Calculated properties

Cs4Ga7V2 (space group R-3m, rhombohedral); GGA-PBE; atomic volume: 30.9 Å³/atom
Cr2SbO6 (space group P42/mnm); PBE+U; formation energy per atom: -2.08 eV atom⁻¹
Sm4Fe3B6 (space group R-3m); GGA-PBE; atomic volume: 14.3 Å³/atom
AgCuO4 (space group Imma, orthorhombic), +2% uniaxial deformation along [010], cell otherwise fixed; MACE-MPA-0 (machine-learned potential); energy difference ΔE with respect to the unstrained lattice: 1.388 meV per atom; stress along the uniaxial loading direction (positive for tension): 1.576 GPa
Ge2MgMnN4 (space group Cm, monoclinic); SevenNet-0 (machine-learned potential); atomic volume: 13.5 Å³/atom
Mn2Si2Sr (space group P4mm, tetragonal); GGA-PBEsol; near-Fermi-level density of states (DOS, window half-width ≈ 0.2 eV): 0.592 states/eV per atom; electron spin polarization in an energy window around EF: -51.96 %; largest atomic spin magnetic moment: 2.222 μB
Ta2VC3 (space group C2/m), C2/m order; r²SCAN; density: 11.82 g/cm³; ⟨dNN⟩: 2.169 Å; lattice parameter along the a axis: 5.374 Å; b: 9.315 Å; unit cell dimension c: 5.346 Å; conventional-cell β: 109.6 °
CoCu3 (space group P4/mmm, tetragonal); GGA-PBEsol; formation energy per atom: 0.18 eV atom⁻¹
low quartz (silica), (0001) plane strained biaxially by -1.5%; GGA-PBE; electron effective mass m*: 0.49 m0 [experiment: SiO2 (amorphous): electron mass 0.5 m_e (film, tunnelling effective mass, thermally grown thin oxide, Fowler-Nordheim tunnelling)]
As3GaIn2 (space group Cmcm, orthorhombic), at 4 GPa; LAK; near-Fermi-level density of states (DOS, window half-width ≈ 0.4 eV): 0.394 states/eV per atom
Al4MgZnO8 (space group F-43m), +2% biaxial strain in the (111) plane, other dimensions held; HSE06@PBE; computed Eg^dir: 5.669 eV
Al2LaO6Y (space group I-42m, tetragonal), uniaxially strained by +1.6% along [100]; HSE06@PBE; computed bandgap: 5.48 eV